{"compound": "SrCuGaN", "space_group": "P4/nmm", "method": "PBEsol+D3(BJ)-ATM", "density of states within about 0.4 eV of the Fermi energy [states/eV per atom]": 0.307}
{"compound": "Ag₄PtAu", "space_group": "P-3m1", "system": "3 + 3 superlattice", "method": "EAM (force field)", "volume per atom [Å3/atom]": 16.3}
{"compound": "Mn₂FeIr₂CoAl₂", "space_group": "P-4m2", "method": "r2SCAN", "mass density [g/cm^3]": 10.46, "average distance from Al to its 8 nearest neighbors [angstrom]": 2.577}
{"compound": "InSn", "space_group": "P4/nmm", "system": "2 + 2 superlattice", "method": "HSE12s", "density of states within about 0.4 eV of the Fermi energy [states/eV per atom]": 0.434}
{"compound": "BaCa₂Zn₂CdIn", "space_group": "R3m", "system": "1 + 1 superlattice", "method": "rev-vdW-DF2", "remark": "doubtful: it includes the strain energy of another functional's geometry", "ΔHf [eV per atom]": -0.30}
{"compound": "CoAg2NiAl4", "space_group": "Pmmm", "method": "PBEsol+DMFT", "long-time d-shell moment in the paramagnet (maximum over sites) [μ_B]": 0.266, "max. d-shell μ_inst [μ_B]": 1.299, "quasiparticle mass renormalization": 1.304}
{"compound": "MgZnPN₃", "space_group": "Cm", "system": "1 + 1 superlattice", "method": "N12", "electron effective mass [mₑ]": 0.37}
{"compound": "Cr₄CoRh", "space_group": "Pmma", "system": "2 + 2 superlattice", "method": "TM", "remark": "doubtful: it includes the strain energy of another functional's geometry", "ΔHf [eV per atom]": 0.17}